Calculated properties

At the rSCAN level, Zn$_3$SiGe$_2$C$_3$S$_3$ (P31m) (P31m ordering, 33% unlike pairs) (remark: doubtful: it includes the strain energy of another functional's geometry) shows an energy difference ΔE with respect to the P31m arrangement having 67% dissimilar-atom pairs of 7.075 meV/atom.